Simulation summary

Crystal & Space group & System & Method & Remark & E_form [eV atom⁻¹] & experiment \\
\hline
α-cristobalite GeO2 & P41212 & - & MACE-MPA-0+D3(BJ) (machine-learned potential) & - & -1.81 & GeO2 (phase not stated): formation enthalpy -580 kJ/mol (298 K) \\
ordered In0.75Ga0.25Se & P3m1 & - & PET-MAD-S 1.6+D3(BJ) (machine-learned potential) & - & -0.66 & - \\
ordered In0.5Al0.5P0.5As0.5 & P3m1 & - & TPSS & - & -0.34 & - \\
MgCd2SeTe2 & P3m1 & - & DFT-PBEsol & - & -0.61 & - \\
ordered W0.5Mo0.5Co3 & P4/mmm & - & DFT-PBE & - & -0.03 & - \\
Fe2Co3Ni & Cm & - & RPBE & doubtful: it includes the strain energy of another functional's geometry & 0.01 & - \\
ScInAl2O6 & P-3m1 & - & DFT-PBE & - & -2.77 & - \\
Li2BiPO6 & R3 & - & DFT-PBE & doubtful: it includes the strain energy of another functional's geometry & -1.53 & - \\
PbSi2Ge3 & C222 & - & DFT-PBE & - & 0.17 & - \\
FeLi3 & Pm-3m & - & DFT-PBE & - & 0.41 & - \\
ordered In0.75Ga0.25Sb & R3m & - & PET-OMat-S (machine-learned potential) & - & -0.11 & - \\
SiSn & P63mc & - & revTPSS & doubtful: it includes the strain energy of another functional's geometry & 0.17 & - \\
Pb3S2Se & I4/mmm & - & DFT-PBEsol & - & -0.54 & - \\
Sn3C5 & P-43m & - & LAK & - & 1.23 & - \\
ScYN2 & P4/mmm & - & PET-OMat-S (machine-learned potential) & - & -1.80 & - \\
Cs2HfMgBr6 & P-3m1 & - & PET-OMat-S (machine-learned potential) & - & -1.53 & - \\
Sn2SiC & Cm & - & LAK & doubtful: it includes the strain energy of another functional's geometry & 0.54 & - \\
ordered WS1.25Se0.75 & Pm & ordered, space group Pm, 35% unlike pairs & DFT (LDA) & doubtful: it includes the strain energy of another functional's geometry & -0.87 & - \\
NaSbTe2 & P4/mmm & - & DFT-PBE & doubtful: it includes the strain energy of another functional's geometry & -0.34 & - \\
chromium triiodide & - & sheet & SCAN & doubtful: it includes the strain energy of another functional's geometry & -0.84 & - \\
Li2AuAl3O6 & C2/m & - & PW91 & - & -2.39 & - \\
SnAl5 & C2/m & - & optB88-vdW & doubtful: it includes the strain energy of another functional's geometry & 0.15 & - \\
Y2CuGa8 & P4/mmm & - & PET-OMat-S (machine-learned potential) & - & -0.41 & - \\
ordered YSc0.5Ga0.5N2 & R3m & - & revTPSS & doubtful: it includes the strain energy of another functional's geometry & -1.35 & - \\